PBEsol predicts that MgPbHg2S4 (space group #8) (at the lattice parameters of MgCdHg2S4) has a ⟨dNN⟩ of 2.471 Å and a Pb-site bond length averaged over the 4 nearest neighbours of 2.758 Å.

rVV10 predicts that W2SeSTe2 (space group #6) has an enthalpy of formation of -0.27 eV per atom.

rVV10 gives Mg6SSe2Te3 (space group #6) (+2.4% equibiaxial strain in (100)) a calculated bandgap of 1.82 eV.

r2SCAN+SOC gives HfV2C2 (space group #166) a N(E) within ~0.2 eV of EF of 0.377 states/eV per atom.

r2SCAN predicts that BaZnGa2Al (space group #119) has an enthalpy of formation of -0.43 eV per atom.

PBEsol gives Y3Cu2PdIn3 (space group P-62m) (remark: doubtful) an YCuIn–YPdIn mixing energy (P-62m endmembers as reference) of 14.58 meV/atom.

PBEsol gives KNaLiVS4 (space group #82) a calculated smallest direct gap of 1.319 eV.

MACE-MPA-0 (machine-learned potential) gives Ni4GaAlSn2 (space group #47) a bulk elastic modulus of 126 GPa.

PBEsol gives CsScSeTe (space group R3m) a bulk elastic modulus of 37 GPa.

r2SCAN predicts that Mo2Si (space group I4/mcm) (+5.4% shear strain between [100] and [001]) has a ⟨dNN⟩ of 2.489 Å, a shortest center-to-vertex distance in the Mo coordination polyhedron of 2.503 Å and a maximum first-shell bond length around molybdenum of 3.179 Å.

PBEsol+D3 predicts that Cu2SiS3 (space group Imm2) (-1.5% biaxial strain in the (010) plane) has an energy relative to the unstrained structure of 4.084 meV/atom and an average in-plane stress (σxx + σyy)/2 (tensile > 0) of -2.588 GPa.

PBEsol predicts that CaCuPtSi2 (space group I-4m2) has a V/N of 16.5 Å³ per atom.

r2SCAN gives SrCuAgSiSSe3 (space group #1) (at the lattice parameters of SrCuAgGeSSe3) a ⟨dNN⟩ of 2.408 Å and a Si-site bond length averaged over the 4 nearest neighbours of 2.255 Å.

PBEsol gives HfTiPdCu (space group #99) a ⟨ρλ⟩ (orientational average) of 12.98 10⁻¹⁶ Ω m², a basal-plane resistivity scaling figure of merit (ρ0λ) of 12.30 10⁻¹⁶ Ω m², an out-of-plane (c-axis) ρλ product of 14.61 10⁻¹⁶ Ω m², a Poisson's ratio (Voigt–Reuss–Hill average) of 0.310, a polycrystalline longitudinal elastic wave velocity vl of 4.795 km/s and an isotropic aggregate VS of 2.517 km/s.

PBEsol gives Mg2Zn4S2Te3Se (space group #5) a mh* (harmonic average over directions) of 0.292 m_0, a G_Hill of 21.74 GPa, a VRH Young's modulus of 57.50 GPa, an ω_max(Γ) of the simulation cell of 330.3 cm-1, a MgZn2SSe2–MgZn2STe2 mixing energy (Imm2 endmembers as reference) of -0.949 meV/atom and a Poisson's ratio (Voigt–Reuss–Hill average) of 0.322.

r2SCAN gives In3BN2P2 (space group P-4m2) (+1.5% biaxial strain in the (001) plane) a calculated bandgap of 0.00 eV.